{"formula": "F⁻ formation from gaseous SiF2Br2 by electron-induced ion-pair dissociation, leaving SiFBr2⁺", "xc": "ωB97M-V//ωB97X-D3(BJ)", "remark": "not checked against measurements", "thermochemical threshold E_th(0 K) [eV]": 11.14}
{"formula": "gas-phase ion-pair formation e⁻ + BHMe2 → BMe2⁺ + H⁻ + e⁻", "xc": "r2SCAN-D4//ωB97X-D3(BJ)", "remark": "not checked against measurements", "thermochemical threshold E_th(0 K) [eV]": 9.62}
{"formula": "gas-phase ion-pair formation e⁻ + AuMe(CNMe) → AuMe⁺ + CNMe⁻ (as loosely held pieces) + e⁻", "case": "CNMe: methyl isocyanide", "xc": "PBE0-D3(BJ)//ωB97X-D3(BJ)", "remark": "not checked against measurements", "thermochemical threshold E_th(0 K) [eV]": 11.58}
{"formula": "the gas-phase dissociative ionization e⁻ + SnF2Cl2 → SnF2Cl + Cl⁺ + 2 e⁻", "xc": "PBE0-D3(BJ)//ωB97X-D3(BJ)", "remark": "not checked against measurements", "thermochemical threshold E_th(0 K) [eV]": 16.47}
{"formula": "gas-phase dissociative ionization e⁻ + BMe2(AsH3) → BMe(AsH3) + CH3⁺ + 2 e⁻", "xc": "ωB97M-V//ωB97X-D3(BJ)", "remark": "not checked against measurements; a ground state's spin is unsure; the neutral has a lower form", "thermochemical threshold E_th(0 K) [eV]": 13.27}
{"formula": "gas-phase electron-impact dissociative ionization Zn(OH) + e⁻ → OH⁺ + Zn + 2e⁻", "xc": "r2SCAN-D4//ωB97X-D3(BJ)", "remark": "not checked against measurements", "thermochemical threshold E_th(0 K) [eV]": 14.92}
{"formula": "the gas-phase ion-pair formation e⁻ + AsCl2(SH) → AsCl(SH)⁺ + Cl⁻ + e⁻", "xc": "PBE0-D3(BJ)//ωB97X-D3(BJ)", "remark": "not checked against measurements", "thermochemical threshold E_th(0 K) [eV]": 7.61}
{"formula": "gas-phase dissociative ionization e⁻ + TiMeCl3 → TiCl3⁺ + CH3 + 2 e⁻", "xc": "PBE0-D3(BJ)//ωB97X-D3(BJ)", "remark": "not checked against measurements", "thermochemical threshold E_th(0 K) [eV]": 11.14}
{"formula": "gas-phase dissociative ionization e⁻ + SiMe(OEt) → SiMe + OEt⁺ (rearranged) + 2 e⁻", "xc": "B2GP-PLYP-D3(BJ)//ωB97X-D3(BJ)", "remark": "not checked against measurements", "thermochemical threshold E_th(0 K) [eV]": 10.99}
{"formula": "ionizing collision of an electron with a free SiClI2 molecule producing SiClI + I⁺ + 2e", "xc": "PBE0-D3(BJ)//ωB97X-D3(BJ)", "remark": "not checked against measurements", "thermochemical threshold E_th(0 K) [eV]": 12.07}
{"formula": "H⁻ formation from gaseous InHBr2 by electron-induced ion-pair dissociation, leaving InBr2⁺", "xc": "B2GP-PLYP-D3(BJ)//ωB97X-D3(BJ)", "remark": "not checked against measurements", "thermochemical threshold E_th(0 K) [eV]": 9.95}
{"formula": "dissociative ionization of gas-phase SbO2Cl by electron impact to give SbO2⁺ + Cl + 2e⁻", "xc": "CCSD(T)//ωB97X-D3(BJ)", "remark": "not checked against measurements; a ground state's spin is unsure", "thermochemical threshold E_th(0 K) [eV]": 12.91}
{"formula": "gas-phase dissociative electron attachment e⁻ + ScH(OMe)2 → ScH(OMe)⁻ + OCH3", "xc": "PBE0-D3(BJ)//ωB97X-D3(BJ)", "remark": "not checked against measurements", "thermochemical threshold E_th(0 K) [eV]": 4.20}
{"formula": "gas-phase dissociative electron attachment e⁻ + SnHEt2 → SnHEt⁻ + C2H5", "xc": "CCSD(T)//ωB97X-D3(BJ)", "remark": "not checked against measurements", "thermochemical threshold E_th(0 K) [eV]": 0.55}
{"formula": "dissociative electron attachment to gas-phase CCl2I2 yielding Cl⁻ and CClI2", "xc": "CCSD(T)//ωB97X-D3(BJ)", "remark": "not checked against measurements", "thermochemical threshold E_th(0 K) [eV]": -0.71}
{"formula": "ionizing collision of an electron with a free SiCl(NCO) molecule producing Si(NCO) + Cl⁺ + 2e", "xc": "PBE0-D3(BJ)//ωB97X-D3(BJ)", "remark": "not checked against measurements", "thermochemical threshold E_th(0 K) [eV]": 17.36}